Relaxed structures from a DFT study of these cases:
- (cyclopentadienyl)indium adsorbed on a full inhibitor layer of aniline (bound by aniline → C6H6N* + ½ H2; 2.6 per nm²) on bare Mo(110)
- the reaction [C6H5N]H* + InCp → [C6H5N]In* + CpH (InCp = (cyclopentadienyl)indium) at a full inhibitor layer of aniline (bound by aniline → C6H6N* + ½ H2; 2.6 per nm²) on bare Mo(110)
- the reaction InCp → C5H4In* + H* (by C-H scission; InCp = (cyclopentadienyl)indium) at a full inhibitor layer of aniline (bound by aniline → C6H6N* + ½ H2; 2.6 per nm²) on bare Mo(110)
- (cyclopentadienyl)indium adsorbed on a full inhibitor layer of aniline (bound by aniline → C6H6N* + ½ H2; 2.6 per nm²), less one molecule per cell, on bare Mo(110)
- the reaction InCp → In* + C5H5* (InCp = (cyclopentadienyl)indium) at a full inhibitor layer of aniline (bound by aniline → C6H6N* + ½ H2; 2.6 per nm²), less one molecule per cell, on bare Mo(110)

They can include metastable forms and reference structures, such as a clean host or a free molecule. Learned potentials proposed many of the starting structures, and made any amorphous part.

A slab (C24H24Mo88N4), relaxed in r2SCAN+rVV10 with the first 44 atoms held:
140
Lattice="12.9631 0 0 -6.1003 11.8623 0 0 0 22.5" pbc="T T F"
Mo 6.482 0 6
Mo 9.15 0.539 6
Mo 11.819 1.078 6
Mo 1.525 1.618 6
Mo 4.194 2.157 6
Mo 6.863 2.696 6
Mo 9.532 3.235 6
Mo -0.762 3.774 6
Mo 1.906 4.314 6
Mo 4.575 4.853 6
Mo 7.244 5.392 6
Mo -3.05 5.931 6
Mo -0.381 6.47 6
Mo 2.288 7.01 6
Mo 4.957 7.549 6
Mo 7.625 8.088 6
Mo -2.669 8.627 6
Mo 0 9.166 6
Mo 2.669 9.706 6
Mo 5.338 10.245 6
Mo -4.957 10.784 6
Mo -2.288 11.323 6
Mo 0 0 8.223
Mo 2.669 0.539 8.223
Mo 5.338 1.078 8.223
Mo 8.007 1.618 8.223
Mo 10.676 2.157 8.223
Mo 0.381 2.696 8.223
Mo 3.05 3.235 8.223
Mo 5.719 3.774 8.223
Mo 8.388 4.314 8.223
Mo -1.906 4.853 8.223
Mo 0.763 5.392 8.223
Mo 3.431 5.931 8.223
Mo 6.1 6.47 8.223
Mo 8.769 7.01 8.223
Mo -1.525 7.549 8.223
Mo 1.144 8.088 8.223
Mo 3.813 8.627 8.223
Mo 6.482 9.166 8.223
Mo -3.813 9.706 8.223
Mo -1.144 10.245 8.223
Mo 1.525 10.784 8.223
Mo 4.194 11.323 8.223
Mo 1.502 1.621 10.405
Mo 6.852 2.674 10.445
Mo 9.531 3.21 10.422
Mo 4.593 4.853 10.434
Mo 2.293 6.996 10.443
Mo 4.961 7.524 10.379
Mo 0.004 9.155 10.432
Mo -4.952 10.805 10.436
Mo 6.458 0.024 10.486
Mo 9.141 0.521 10.472
Mo 11.819 1.079 10.464
Mo 4.179 2.148 10.493
Mo -0.753 3.801 10.457
Mo 1.912 4.31 10.493
Mo 7.243 5.406 10.468
Mo -3.041 5.951 10.463
Mo -0.341 6.481 10.461
Mo 7.635 8.085 10.48
Mo -2.661 8.609 10.454
Mo 2.634 9.729 10.453
Mo 5.342 10.241 10.454
Mo -2.301 11.336 10.463
Mo 10.684 2.138 12.543
Mo 8.427 4.31 12.549
Mo -1.922 4.88 12.508
Mo 3.934 8.595 12.508
Mo -0.011 0.043 12.559
Mo 2.648 0.556 12.633
Mo 3.006 3.231 12.558
Mo 6.158 6.481 12.627
Mo 6.453 9.218 12.574
Mo -3.862 9.723 12.644
Mo -1.073 10.207 12.596
Mo 1.57 10.751 12.61
Mo 7.99 1.671 12.708
Mo 0.33 2.72 12.665
Mo 5.661 3.757 12.657
Mo 0.791 5.401 12.733
Mo 3.47 5.936 12.653
Mo -1.538 7.547 12.671
Mo 1.22 8.052 12.695
Mo 4.166 11.376 12.708
Mo 5.287 1.054 12.833
Mo 8.792 7.009 12.797
N 7.46 5.864 14.343
N 3.79 0.184 14.408
N 2.85 10.621 14.361
N 0.273 3.969 14.451
C 7.202 4.441 14.513
C 2.908 9.201 14.563
C -2.481 10.623 14.565
C 8.287 3.484 14.729
H -0.707 4.14 14.679
C 4.27 7.133 14.716
C 4.211 8.59 14.68
C 6.664 1.607 14.846
C 5.583 2.584 14.811
C 5.855 4 14.812
C 1.8 6.99 14.842
C -2.783 7.759 14.822
C -1.463 8.358 14.846
C 1.713 8.43 14.839
C -3.952 8.629 14.813
C -1.315 9.808 14.796
C -3.792 10.063 14.813
C 8.018 2.085 14.939
C 3.099 6.336 14.879
H 2.511 2.611 14.966
H 9.248 3.86 15.067
H 5.212 6.716 15.061
H 5.022 9.178 15.107
H -4.576 10.698 15.206
H 2.652 11.155 15.206
H 6.457 0.644 15.303
H 3.605 0.687 15.277
H 4.647 2.308 15.27
H 5.167 4.668 15.313
H 7.548 6.328 15.252
H 0.985 6.454 15.317
H -2.877 6.806 15.331
H 8.091 8.265 15.259
H 0.9 8.93 15.344
H -0.476 10.285 15.295
H 3.172 5.386 15.394
H -0.714 7.796 15.39
H 8.757 1.498 15.472
C 0.947 3.88 15.683
C 2.143 3.172 15.83
H -0.524 5.054 16.719
C 0.412 4.51 16.816
C 2.796 3.127 17.055
H 3.724 2.574 17.155
C 1.063 4.459 18.039
C 2.267 3.776 18.166
H 0.629 4.961 18.895
H 2.78 3.736 19.118

A slab (C29H29InMo88N4), relaxed in r2SCAN+rVV10 with the first 44 atoms held:
151
Lattice="12.9631 0 0 -6.1003 11.8623 0 0 0 27.5" pbc="T T F"
Mo 6.482 0 6
Mo 9.15 0.539 6
Mo 11.819 1.078 6
Mo 1.525 1.618 6
Mo 4.194 2.157 6
Mo 6.863 2.696 6
Mo 9.532 3.235 6
Mo -0.762 3.774 6
Mo 1.906 4.314 6
Mo 4.575 4.853 6
Mo 7.244 5.392 6
Mo -3.05 5.931 6
Mo -0.381 6.47 6
Mo 2.288 7.01 6
Mo 4.957 7.549 6
Mo 7.625 8.088 6
Mo -2.669 8.627 6
Mo 0 9.166 6
Mo 2.669 9.706 6
Mo 5.338 10.245 6
Mo -4.957 10.784 6
Mo -2.288 11.323 6
Mo 0 0 8.223
Mo 2.669 0.539 8.223
Mo 5.338 1.078 8.223
Mo 8.007 1.618 8.223
Mo 10.676 2.157 8.223
Mo 0.381 2.696 8.223
Mo 3.05 3.235 8.223
Mo 5.719 3.774 8.223
Mo 8.388 4.314 8.223
Mo -1.906 4.853 8.223
Mo 0.763 5.392 8.223
Mo 3.431 5.931 8.223
Mo 6.1 6.47 8.223
Mo 8.769 7.01 8.223
Mo -1.525 7.549 8.223
Mo 1.144 8.088 8.223
Mo 3.813 8.627 8.223
Mo 6.482 9.166 8.223
Mo -3.813 9.706 8.223
Mo -1.144 10.245 8.223
Mo 1.525 10.784 8.223
Mo 4.194 11.323 8.223
Mo 11.836 1.071 10.419
Mo 1.523 1.595 10.376
Mo 6.864 2.675 10.438
Mo 9.535 3.229 10.44
Mo 4.587 4.857 10.434
Mo 4.937 7.539 10.398
Mo -2.67 8.609 10.44
Mo 0.004 9.162 10.443
Mo 2.631 9.731 10.442
Mo -4.942 10.78 10.436
Mo 6.469 0.046 10.459
Mo 9.173 0.54 10.511
Mo 4.184 2.155 10.474
Mo -0.793 3.793 10.457
Mo 1.914 4.311 10.472
Mo 7.227 5.414 10.457
Mo -3.064 5.97 10.463
Mo -0.377 6.455 10.496
Mo 2.291 7.002 10.458
Mo 7.61 8.088 10.483
Mo 5.341 10.242 10.487
Mo -2.296 11.334 10.458
Mo 0.51 2.646 12.543
Mo 8.441 4.3 12.533
Mo -1.063 10.213 12.548
Mo 2.733 0.535 12.61
Mo 3.043 3.232 12.576
Mo 5.644 3.757 12.629
Mo -1.861 4.824 12.602
Mo 6.104 6.489 12.624
Mo 3.869 8.662 12.582
Mo 6.451 9.182 12.588
Mo -3.878 9.682 12.639
Mo 1.579 10.755 12.623
Mo -6.064 11.852 12.648
Mo 10.765 2.135 12.715
Mo 0.708 5.407 12.744
Mo 3.442 5.897 12.66
Mo -1.546 7.604 12.739
Mo 1.152 7.985 12.67
Mo 4.249 11.41 12.696
Mo 5.369 1.011 12.789
Mo 7.996 1.663 12.759
Mo 8.748 6.953 12.793
N 3.015 10.244 14.067
N 7.352 5.904 14.335
N -2.137 11.779 14.337
N -0.695 4.596 14.386
C 7.078 4.484 14.49
C -2.419 10.358 14.482
C -0.625 3.17 14.558
C 3.036 8.934 14.603
C 0.698 2.593 14.714
C 8.173 3.551 14.688
C 4.325 8.307 14.748
C -1.337 9.398 14.698
C 11.296 0.923 14.788
C 0.798 1.141 14.754
C 6.565 1.645 14.808
C 5.475 2.61 14.802
C 5.746 4.016 14.798
C 1.834 6.768 14.78
C 4.325 6.853 14.794
C -2.967 7.527 14.848
C 1.766 8.22 14.773
C -4.045 8.508 14.812
C -3.759 9.921 14.799
C 12.616 0.303 14.877
C 7.932 2.14 14.922
C 11.16 2.371 14.852
C 3.117 6.106 14.911
C -1.605 7.998 14.941
H 1.752 0.751 15.094
H 9.099 3.978 15.058
H -0.409 9.807 15.086
H 4.521 2.322 15.235
H 1.468 3.194 15.194
H -0.903 5.11 15.243
H 1 6.24 15.235
H 5.232 6.413 15.18
H 7.36 6.383 15.24
H 7.961 8.243 15.247
H 5.153 8.856 15.195
H 4.026 0.375 15.251
H 10.501 0.356 15.272
H 6.356 0.704 15.316
H 5.026 4.669 15.256
H -3.171 6.567 15.31
H -4.454 10.609 15.256
H 3.133 5.131 15.387
H 0.977 8.693 15.36
H 6.592 11.214 15.393
H 10.371 2.807 15.45
H 8.605 1.656 15.63
H -0.902 7.44 15.55
In 2.166 11.036 16.074
H 7.64 9.641 17.268
H 4.169 7.478 17.443
H 6.843 7.14 17.509
C 6.654 9.309 17.568
C 6.249 8.027 17.685
C 5.554 10.196 17.93
H 5.612 11.277 17.925
C 4.829 8.003 18.148
C 4.483 9.451 18.277
H 3.531 9.814 18.637
H 4.724 7.475 19.104

A slab (C24H23InMo88N4), relaxed in r2SCAN+rVV10 with the first 44 atoms held:
140
Lattice="12.9631 0 0 -6.1003 11.8623 0 0 0 27.5" pbc="T T F"
Mo 6.482 0 6
Mo 9.15 0.539 6
Mo 11.819 1.078 6
Mo 1.525 1.618 6
Mo 4.194 2.157 6
Mo 6.863 2.696 6
Mo 9.532 3.235 6
Mo -0.762 3.774 6
Mo 1.906 4.314 6
Mo 4.575 4.853 6
Mo 7.244 5.392 6
Mo -3.05 5.931 6
Mo -0.381 6.47 6
Mo 2.288 7.01 6
Mo 4.957 7.549 6
Mo 7.625 8.088 6
Mo -2.669 8.627 6
Mo 0 9.166 6
Mo 2.669 9.706 6
Mo 5.338 10.245 6
Mo -4.957 10.784 6
Mo -2.288 11.323 6
Mo 0 0 8.223
Mo 2.669 0.539 8.223
Mo 5.338 1.078 8.223
Mo 8.007 1.618 8.223
Mo 10.676 2.157 8.223
Mo 0.381 2.696 8.223
Mo 3.05 3.235 8.223
Mo 5.719 3.774 8.223
Mo 8.388 4.314 8.223
Mo -1.906 4.853 8.223
Mo 0.763 5.392 8.223
Mo 3.431 5.931 8.223
Mo 6.1 6.47 8.223
Mo 8.769 7.01 8.223
Mo -1.525 7.549 8.223
Mo 1.144 8.088 8.223
Mo 3.813 8.627 8.223
Mo 6.482 9.166 8.223
Mo -3.813 9.706 8.223
Mo -1.144 10.245 8.223
Mo 1.525 10.784 8.223
Mo 4.194 11.323 8.223
Mo 11.836 1.071 10.418
Mo 1.524 1.595 10.376
Mo 6.865 2.675 10.439
Mo 9.534 3.228 10.44
Mo 4.587 4.857 10.435
Mo 4.938 7.536 10.4
Mo -2.67 8.609 10.44
Mo 0.004 9.163 10.441
Mo 2.632 9.729 10.441
Mo -4.942 10.78 10.436
Mo 6.469 0.046 10.458
Mo 9.172 0.539 10.511
Mo 4.185 2.155 10.475
Mo -0.793 3.792 10.456
Mo 1.915 4.313 10.474
Mo 7.228 5.413 10.458
Mo -3.064 5.969 10.464
Mo -0.378 6.454 10.493
Mo 2.292 7.001 10.458
Mo 7.61 8.088 10.483
Mo 5.341 10.241 10.487
Mo -2.296 11.333 10.458
Mo 0.511 2.644 12.544
Mo 8.44 4.298 12.535
Mo -1.063 10.213 12.545
Mo 2.734 0.534 12.612
Mo 3.045 3.232 12.577
Mo 5.645 3.758 12.628
Mo -1.862 4.823 12.6
Mo 6.106 6.487 12.626
Mo 3.868 8.662 12.583
Mo 6.451 9.182 12.586
Mo -3.879 9.68 12.642
Mo 1.58 10.752 12.627
Mo -6.064 11.853 12.647
Mo 10.763 2.137 12.712
Mo 0.708 5.405 12.74
Mo 3.439 5.898 12.672
Mo -1.543 7.603 12.736
Mo 1.146 7.986 12.666
Mo 4.251 11.413 12.693
Mo 5.37 1.009 12.79
Mo 7.997 1.659 12.761
Mo 8.749 6.954 12.795
N 3.032 10.234 14.051
N 7.355 5.9 14.337
N -2.134 11.78 14.339
N -0.697 4.602 14.385
C 7.079 4.48 14.489
C -2.417 10.358 14.484
C -0.625 3.177 14.559
C 3.053 8.933 14.606
C 0.802 1.151 14.737
C 0.698 2.604 14.713
C 8.173 3.547 14.689
C -1.335 9.397 14.695
C 11.302 0.929 14.787
C 6.562 1.644 14.807
C 11.162 2.375 14.848
C 5.475 2.61 14.804
C 5.747 4.014 14.797
C 1.854 6.762 14.76
C 4.342 6.854 14.819
C -2.965 7.528 14.85
C 1.779 8.217 14.759
C 4.342 8.306 14.758
C -4.042 8.509 14.815
C -3.757 9.923 14.802
C 12.621 0.309 14.871
C 7.93 2.137 14.924
C 3.136 6.107 14.921
C -1.603 7.998 14.939
H 1.757 0.762 15.08
H 9.095 3.976 15.065
H -0.404 9.802 15.078
H 4.521 2.323 15.237
H 1.469 3.202 15.195
H -0.906 5.118 15.24
H 1.016 6.23 15.204
H 5.245 6.412 15.21
H 7.381 6.371 15.245
H 5.175 8.863 15.188
H 4.017 0.376 15.254
H 10.506 0.363 15.271
H 6.351 0.702 15.314
H 5.027 4.667 15.255
H -3.168 6.568 15.314
H 7.966 8.243 15.257
H -4.445 10.607 15.275
H 10.369 2.81 15.442
H 3.146 5.137 15.406
H 1 8.676 15.372
H 6.604 11.236 15.415
H -0.898 7.439 15.547
H 8.6 1.657 15.638
In 2.157 11.036 16.039

A slab (C23H23InMo88N3), relaxed in r2SCAN+rVV10 with the first 44 atoms held:
138
Lattice="12.9631 0 0 -6.1003 11.8623 0 0 0 25" pbc="T T F"
Mo 6.482 0 6
Mo 9.15 0.539 6
Mo 11.819 1.078 6
Mo 1.525 1.618 6
Mo 4.194 2.157 6
Mo 6.863 2.696 6
Mo 9.532 3.235 6
Mo -0.762 3.774 6
Mo 1.906 4.314 6
Mo 4.575 4.853 6
Mo 7.244 5.392 6
Mo -3.05 5.931 6
Mo -0.381 6.47 6
Mo 2.288 7.01 6
Mo 4.957 7.549 6
Mo 7.625 8.088 6
Mo -2.669 8.627 6
Mo 0 9.166 6
Mo 2.669 9.706 6
Mo 5.338 10.245 6
Mo -4.957 10.784 6
Mo -2.288 11.323 6
Mo 0 0 8.223
Mo 2.669 0.539 8.223
Mo 5.338 1.078 8.223
Mo 8.007 1.618 8.223
Mo 10.676 2.157 8.223
Mo 0.381 2.696 8.223
Mo 3.05 3.235 8.223
Mo 5.719 3.774 8.223
Mo 8.388 4.314 8.223
Mo -1.906 4.853 8.223
Mo 0.763 5.392 8.223
Mo 3.431 5.931 8.223
Mo 6.1 6.47 8.223
Mo 8.769 7.01 8.223
Mo -1.525 7.549 8.223
Mo 1.144 8.088 8.223
Mo 3.813 8.627 8.223
Mo 6.482 9.166 8.223
Mo -3.813 9.706 8.223
Mo -1.144 10.245 8.223
Mo 1.525 10.784 8.223
Mo 4.194 11.323 8.223
Mo 6.486 0.046 10.449
Mo 11.82 1.056 10.444
Mo 1.545 1.57 10.411
Mo 6.875 2.695 10.426
Mo 9.546 3.232 10.434
Mo 4.58 4.863 10.416
Mo 9.899 5.953 10.442
Mo 4.939 7.54 10.379
Mo -0.004 9.17 10.435
Mo -4.948 10.774 10.435
Mo 9.176 0.539 10.507
Mo 4.196 2.17 10.471
Mo -0.776 3.794 10.454
Mo 1.914 4.303 10.466
Mo 7.236 5.421 10.465
Mo -0.358 6.467 10.488
Mo 2.28 7 10.459
Mo 7.614 8.088 10.476
Mo -2.69 8.595 10.474
Mo 2.64 9.728 10.477
Mo 5.335 10.238 10.482
Mo -2.28 11.326 10.472
Mo 0.493 2.665 12.52
Mo 8.467 4.301 12.537
Mo -1.082 10.221 12.534
Mo 2.665 0.55 12.618
Mo 3.031 3.273 12.571
Mo 5.65 3.801 12.625
Mo -1.855 4.833 12.602
Mo 3.399 5.964 12.607
Mo 6.141 6.484 12.598
Mo -1.6 7.579 12.611
Mo 3.908 8.57 12.615
Mo 6.479 9.161 12.581
Mo -3.852 9.673 12.63
Mo 1.54 10.802 12.617
Mo 5.349 1.104 12.691
Mo 8.006 1.707 12.697
Mo 10.768 2.128 12.717
Mo 1.119 8.122 12.704
Mo 6.841 11.827 12.656
Mo 0.739 5.479 12.807
Mo 4.134 11.358 12.765
Mo 8.747 6.961 12.9
N 7.275 5.982 14.345
N -0.651 4.614 14.38
N 2.671 10.631 14.414
C -0.569 3.191 14.55
C 7.076 4.565 14.509
C 0.864 1.165 14.615
H -1.792 7.941 14.624
C 2.607 9.21 14.601
H -3.743 9.566 14.62
C 0.764 2.623 14.663
C 8.202 3.675 14.732
C 3.852 7.068 14.716
C 11.375 0.94 14.843
C 6.665 1.729 14.829
C 5.541 2.645 14.811
C 5.752 4.062 14.8
C 2.614 6.322 14.835
C -2.823 7.514 14.804
C -3.939 8.461 14.798
C 3.869 8.527 14.774
C 12.692 0.323 14.859
H 1.841 0.767 14.927
C 7.996 2.256 14.923
C 11.229 2.381 14.862
C 1.363 7.074 14.885
C 1.375 8.515 14.885
In -1.984 11.243 14.899
H 9.109 4.139 15.105
H 4.746 6.601 15.116
H 4.6 2.298 15.222
H 1.537 3.197 15.173
H 5.014 4.713 15.245
H -0.882 5.118 15.233
H 7.27 6.5 15.228
H 2.407 11.169 15.239
H 10.58 0.363 15.308
H 6.504 0.752 15.273
H 4.661 9.041 15.309
H 0.527 9.067 15.274
H 10.416 2.836 15.41
H 2.651 5.39 15.391
H 0.523 6.611 15.389
H 6.733 11.247 15.384
H 8.723 1.694 15.496
C -2.994 6.709 15.983
C 8.252 8.214 15.973
H -2.356 5.898 16.306
H 7.37 8.767 16.271
C 8.841 7.152 16.674
H 8.457 6.714 17.586

A slab (C23H23InMo88N3), relaxed in r2SCAN+rVV10 with the first 44 atoms held:
138
Lattice="12.9631 0 0 -6.1003 11.8623 0 0 0 25" pbc="T T F"
Mo 6.482 0 6
Mo 9.15 0.539 6
Mo 11.819 1.078 6
Mo 1.525 1.618 6
Mo 4.194 2.157 6
Mo 6.863 2.696 6
Mo 9.532 3.235 6
Mo -0.762 3.774 6
Mo 1.906 4.314 6
Mo 4.575 4.853 6
Mo 7.244 5.392 6
Mo -3.05 5.931 6
Mo -0.381 6.47 6
Mo 2.288 7.01 6
Mo 4.957 7.549 6
Mo 7.625 8.088 6
Mo -2.669 8.627 6
Mo 0 9.166 6
Mo 2.669 9.706 6
Mo 5.338 10.245 6
Mo -4.957 10.784 6
Mo -2.288 11.323 6
Mo 0 0 8.223
Mo 2.669 0.539 8.223
Mo 5.338 1.078 8.223
Mo 8.007 1.618 8.223
Mo 10.676 2.157 8.223
Mo 0.381 2.696 8.223
Mo 3.05 3.235 8.223
Mo 5.719 3.774 8.223
Mo 8.388 4.314 8.223
Mo -1.906 4.853 8.223
Mo 0.763 5.392 8.223
Mo 3.431 5.931 8.223
Mo 6.1 6.47 8.223
Mo 8.769 7.01 8.223
Mo -1.525 7.549 8.223
Mo 1.144 8.088 8.223
Mo 3.813 8.627 8.223
Mo 6.482 9.166 8.223
Mo -3.813 9.706 8.223
Mo -1.144 10.245 8.223
Mo 1.525 10.784 8.223
Mo 4.194 11.323 8.223
Mo 6.484 0.047 10.439
Mo 1.532 1.56 10.41
Mo 6.882 2.697 10.42
Mo 9.545 3.228 10.437
Mo 4.585 4.865 10.416
Mo -3.05 5.96 10.449
Mo 4.937 7.541 10.379
Mo 7.632 8.076 10.444
Mo -2.679 8.615 10.443
Mo -4.953 10.773 10.429
Mo 9.175 0.533 10.525
Mo 11.819 1.055 10.455
Mo 4.194 2.164 10.457
Mo -0.781 3.8 10.454
Mo 1.91 4.299 10.455
Mo 7.231 5.407 10.454
Mo -0.37 6.47 10.489
Mo 2.292 7.007 10.458
Mo -0.02 9.171 10.457
Mo 2.644 9.719 10.495
Mo 5.327 10.24 10.495
Mo -2.286 11.316 10.469
Mo 0.497 2.688 12.499
Mo 8.48 4.269 12.536
Mo 6.51 9.122 12.521
Mo 2.663 0.578 12.558
Mo 3.022 3.293 12.559
Mo 5.636 3.78 12.609
Mo -1.845 4.82 12.594
Mo 3.392 5.952 12.587
Mo 6.152 6.463 12.613
Mo -1.106 10.331 12.565
Mo 1.509 10.798 12.616
Mo 5.342 1.094 12.669
Mo 8.016 1.7 12.724
Mo 10.775 2.119 12.744
Mo -1.614 7.606 12.713
Mo 1.104 8.138 12.684
Mo 3.948 8.522 12.747
Mo -3.847 9.658 12.706
Mo 0.752 5.514 12.826
Mo 8.726 6.927 12.811
Mo 4.142 11.339 12.774
Mo 6.834 11.797 12.764
N 7.298 5.837 14.348
N -0.675 4.654 14.383
N 2.578 10.573 14.417
C 1.03 1.298 14.505
C -0.528 3.242 14.543
C 7.045 4.415 14.478
C 2.449 9.139 14.504
C -2.05 9.335 14.542
C 0.848 2.752 14.608
C 3.7 6.973 14.643
C 8.148 3.471 14.68
C 2.437 6.216 14.749
C 11.544 0.95 14.827
H 2.039 0.954 14.808
C 6.542 1.586 14.798
C 5.449 2.541 14.783
C 5.711 3.956 14.788
C 1.222 7.013 14.831
C -2.987 7.235 14.815
C -1.711 7.929 14.823
C -4.05 8.237 14.829
C 1.225 8.46 14.842
C -3.474 9.575 14.827
H -1.323 10.136 14.783
C -0.055 0.414 14.889
C 7.896 2.066 14.925
C 11.307 2.384 14.864
C 3.68 8.427 14.851
H 1.595 3.352 15.128
H 9.073 3.887 15.067
H 4.559 6.504 15.12
H 6.333 0.598 15.199
H 4.495 2.221 15.188
H 4.997 4.63 15.242
H -0.949 5.143 15.237
In 6.044 9.53 15.194
H 10.793 0.333 15.328
H -3.108 6.274 15.3
H 7.318 6.302 15.258
H 0.396 6.545 15.344
H 7.985 8.045 15.348
H 0.421 9.009 15.313
H 2.337 11.076 15.271
H 2.467 5.323 15.369
H 8.599 1.51 15.535
H 10.5 2.779 15.472
H -0.948 7.651 15.533
H -3.825 10.367 15.481
H -5.923 11.582 15.701
H 4.083 8.78 15.817
